Simulation summary

We ran transition-state theory on r2SCAN+rVV10 on the etch step (*O)SiF3 + CF4(g) → *OCF3 + SiF4(g) (CF4 breaking the last Si-O back bond; once the site has reacted with 2 HF) on a-SiO<sub>2</sub> (4.1 OH/nm²) (at the Si that starts bonded to F at 1.56, F at 1.57, F at 1.57 and O at 1.60 Å, whose 1.60 Å bond breaks, 1.45 nm² cell) (remark: this method missed its lab check on barriers; one patch of a glass that a learned potential made; one site of one small amorphous model; the surface is metastable, as it has a lower form) and found that its log10 of the rate of crossing the barrier in s⁻¹ (from the gas at 1 Torr, per free site, 25 °C) is -41.0, its log10 of the rate of crossing the barrier in s⁻¹ (from the gas at 1 Torr, per free site, 250 °C) is -22.7, its log10 of the rate of crossing the barrier in s⁻¹ (from the gas at 1 Torr, per free site, 600 °C) is -12.7, its log10 of the rate constant of crossing the barrier in s⁻¹ (from the adsorbed state, 25 °C) is -35.2, its log10 of the rate constant of crossing the barrier in s⁻¹ (from the adsorbed state, 250 °C) is -15.1 and its log10 of the rate constant of crossing the barrier in s⁻¹ (from the adsorbed state, 600 °C) is -4.3. We ran transition-state theory on rev-vdW-DF2//r2SCAN+rVV10 on the reaction SbH3(g) → SbH2* + H* (dissociative adsorption) at neighbouring atoms of two dimers in one row (bare Ge and bare Ge) on 2×1-reconstructed clean Ge(001) (2.56 nm² cell) (remark: r2SCAN+rVV10 missed its lab check on barriers; a barrierless path may exist) and found that its log10 of the rate of crossing the barrier in s⁻¹ (from the gas at 1 Torr, per free site, 300 °C) is 4.3, its log10 of the rate of crossing the barrier in s⁻¹ (from the gas at 1 Torr, per free site, 400 °C) is 4.0, its log10 of the rate of crossing the barrier in s⁻¹ (from the gas at 1 Torr, per free site, 500 °C) is 3.8, its log10 of the rate constant of crossing the barrier in s⁻¹ (from the adsorbed state, 300 °C) is 9.7, its log10 of the rate constant of crossing the barrier in s⁻¹ (from the adsorbed state, 400 °C) is 10.1 and its log10 of the rate constant of crossing the barrier in s⁻¹ (from the adsorbed state, 500 °C) is 10.3. When the reaction PH3(g) + H* → PH2* + H2(g) (exchange with a surface group; the two bonds swap partners) at a surface Sn atom next to Ge on Ge(001)-2x1:H (2.56 nm² cell) is calculated with transition-state theory on RPBE//r2SCAN+rVV10 (remark: not checked against measurements), the log10 of the rate of crossing the barrier in s⁻¹ (from the gas at 1 Torr, per free site, 300 °C) is -11.7, the log10 of the rate of crossing the barrier in s⁻¹ (from the gas at 1 Torr, per free site, 400 °C) is -9.4 and the log10 of the rate of crossing the barrier in s⁻¹ (from the gas at 1 Torr, per free site, 500 °C) is -7.8. When the reaction SiH2Cl2(g) + H* → SiH2Cl* + HCl(g) (exchange with a surface group; the two bonds swap partners) at a surface Si atom at a step's edge on H-passivated 4H-SiC(000-1) surface with bilayer steps (2.62 nm² cell) is calculated with transition-state theory on rev-vdW-DF2//r2SCAN+rVV10 (remark: not checked against measurements; a higher saddle may lie on the way), the log10 of the rate of crossing the barrier in s⁻¹ (from the gas at 1 Torr, per free site, 1100 °C) is -4.7, the log10 of the rate of crossing the barrier in s⁻¹ (from the gas at 1 Torr, per free site, 1350 °C) is -3.5 and the log10 of the rate of crossing the barrier in s⁻¹ (from the gas at 1 Torr, per free site, 1600 °C) is -2.6. We ran transition-state theory on RPBE//r2SCAN+rVV10 on the reaction O-H* + HfCl4 → O-HfCl3* + HCl (first ligand exchange) on anatase TiO<sub>2</sub>(001) surface hydroxylated with 4.7 singly coordinated (terminal) OH per nm² (1.28 nm² cell) (remark: r2SCAN+rVV10 missed its lab check on barriers; a lower path may exist) and found that its log10 of the rate of crossing the barrier in s⁻¹ (from the gas at 1 Torr, per free site, 300 °C) is -7.0 and its log10 of the rate of crossing the barrier in s⁻¹ (from the gas at 1 Torr, per free site, 400 °C) is -6.0. We ran transition-state theory on ωB97M-V//r2SCAN+rVV10 on the etch step (*Si)3SiH + MeOH(g) → (*Si)3Si(OCH3) + H2(g) (MeOH replacing H) on Si(111), with one H on each top Si atom (1.15 nm² cell) (remark: r2SCAN+rVV10 missed its lab check on barriers) and found that its log10 of the rate of crossing the barrier in s⁻¹ (from the gas at 1 Torr, per free site, 25 °C) is -21.4, its log10 of the rate of crossing the barrier in s⁻¹ (from the gas at 1 Torr, per free site, 250 °C) is -11.6, its log10 of the rate of crossing the barrier in s⁻¹ (from the gas at 1 Torr, per free site, 600 °C) is -6.2, its log10 of the rate constant of crossing the barrier in s⁻¹ (from the adsorbed state, 25 °C) is -14.1 and its log10 of the rate constant of crossing the barrier in s⁻¹ (from the adsorbed state, 250 °C) is -3.2. When the etch step CF4(g) → CF3 (on 1 O) + F (on 1 Hf) (CF4 breaking its C-F bond) on bare a-HfO<sub>2</sub> slab (1.19 nm² cell) is calculated with transition-state theory on HSE06-D3(BJ)//r2SCAN+rVV10 (remark: not checked against measurements; one patch of a glass that a learned potential made), the log10 of the rate of crossing the barrier in s⁻¹ (from the gas at 1 Torr, per free site, 25 °C) is -25.4, the log10 of the rate of crossing the barrier in s⁻¹ (from the gas at 1 Torr, per free site, 250 °C) is -13.6, the log10 of the rate of crossing the barrier in s⁻¹ (from the gas at 1 Torr, per free site, 600 °C) is -7.1, the log10 of the rate constant of crossing the barrier in s⁻¹ (from the adsorbed state, 25 °C) is -20.0, the log10 of the rate constant of crossing the barrier in s⁻¹ (from the adsorbed state, 250 °C) is -6.2 and the log10 of the rate constant of crossing the barrier in s⁻¹ (from the adsorbed state, 600 °C) is 1.2. We ran transition-state theory on RPBE//r2SCAN+rVV10 on the reaction SiH3CH3(g) → SiH2CH3* + H* (dissociative adsorption) at the two atoms of one dimer (bare Si and bare Si) on clean Si(001)-2×1, with one As atom just under the site (2.36 nm² cell) (remark: r2SCAN+rVV10 missed its lab check on barriers; its electronic state is in doubt) and found that its log10 of the rate of crossing the barrier in s⁻¹ (from the gas at 1 Torr, per free site, 400 °C) is -1.8, its log10 of the rate of crossing the barrier in s⁻¹ (from the gas at 1 Torr, per free site, 600 °C) is -1.0, its log10 of the rate of crossing the barrier in s⁻¹ (from the gas at 1 Torr, per free site, 800 °C) is -0.4 and its log10 of the rate of crossing the barrier in s⁻¹ (from the gas at 1 Torr, per free site, 1000 °C) is 0.0. When the reaction C2H2(g) → C2H2* (addition to dangling bonds; one C atom bonds to each site) at neighbouring atoms of two dimers in one row (bare Ge and bare Ge) on clean Si(001)-2×1 (2.36 nm² cell) is calculated with transition-state theory on r2SCAN+rVV10 (remark: this method missed its lab check on barriers; a state with two lone dangling bonds may have a lower, spin-polarized form), the log10 of the rate of crossing the barrier in s⁻¹ (from the gas at 1 Torr, per free site, 400 °C) is 4.8, the log10 of the rate of crossing the barrier in s⁻¹ (from the gas at 1 Torr, per free site, 600 °C) is 4.4, the log10 of the rate of crossing the barrier in s⁻¹ (from the gas at 1 Torr, per free site, 800 °C) is 4.1, the log10 of the rate of crossing the barrier in s⁻¹ (from the gas at 1 Torr, per free site, 1000 °C) is 3.9, the log10 of the rate constant of crossing the barrier in s⁻¹ (from the adsorbed state, 400 °C) is 10.4 and the log10 of the rate constant of crossing the barrier in s⁻¹ (from the adsorbed state, 600 °C) is 10.8. We ran transition-state theory on RPBE//r2SCAN+rVV10 on the etch step (*N)SiF3 + H2(g) → *NH + SiHF3(g) (H2 breaking the last Si-N back bond; once the site has reacted with 2 HF; the site also has a dative bond) on β-Si<sub>3</sub>N<sub>4</sub>(0001) slab capped with 6.0 NH<sub>2</sub>/nm² and 6.0 NH/nm² (1.50 nm² cell) (remark: r2SCAN+rVV10 missed its lab check on barriers; the reference surface relaxed to a lower form) and found that its log10 of the rate of crossing the barrier in s⁻¹ (from the gas at 1 Torr, per free site, 25 °C) is -30.7, its log10 of the rate of crossing the barrier in s⁻¹ (from the gas at 1 Torr, per free site, 250 °C) is -16.1 and its log10 of the rate of crossing the barrier in s⁻¹ (from the gas at 1 Torr, per free site, 600 °C) is -8.3. When the reaction GeH4(g) → GeH3* + H* (dissociative adsorption; GeH3 goes to the Al rest atom and H to the Al adatom) at an adatom and the nearest rest atom (bare Al and bare Al) on clean AlN(0001)-2×2 with Al adatoms (1.00 nm² cell) is calculated with transition-state theory on rev-vdW-DF2//r2SCAN+rVV10 (remark: r2SCAN+rVV10 missed its lab check on barriers; one fragment hasn't reached its own site), the log10 of the rate of crossing the barrier in s⁻¹ (from the gas at 1 Torr, per free site, 1100 °C) is 3.9, the log10 of the rate of crossing the barrier in s⁻¹ (from the gas at 1 Torr, per free site, 1350 °C) is 3.8, the log10 of the rate of crossing the barrier in s⁻¹ (from the gas at 1 Torr, per free site, 1600 °C) is 3.8, the log10 of the rate constant of crossing the barrier in s⁻¹ (from the adsorbed state, 1100 °C) is 11.6 and the log10 of the rate constant of crossing the barrier in s⁻¹ (from the adsorbed state, 1350 °C) is 11.7. When the reaction Si2H6(g) → Si2H5* + H* (dissociative adsorption) at the two atoms of one dimer (bare Ge and bare Ge) on clean, fully strained Si<sub>0.75</sub>Ge<sub>0.25</sub>(001)-2×1, lattice-matched in plane to Si (strain −1.0%) (2.36 nm² cell) is calculated with transition-state theory on rev-vdW-DF2//r2SCAN+rVV10 (remark: r2SCAN+rVV10 missed its lab check on barriers; one random arrangement of the alloy), the log10 of the rate of crossing the barrier in s⁻¹ (from the gas at 1 Torr, per free site, 400 °C) is 0.0, the log10 of the rate of crossing the barrier in s⁻¹ (from the gas at 1 Torr, per free site, 600 °C) is 0.3, the log10 of the rate of crossing the barrier in s⁻¹ (from the gas at 1 Torr, per free site, 800 °C) is 0.6, the log10 of the rate of crossing the barrier in s⁻¹ (from the gas at 1 Torr, per free site, 1000 °C) is 0.8, the log10 of the rate constant of crossing the barrier in s⁻¹ (from the adsorbed state, 400 °C) is 7.5 and the log10 of the rate constant of crossing the barrier in s⁻¹ (from the adsorbed state, 600 °C) is 8.5.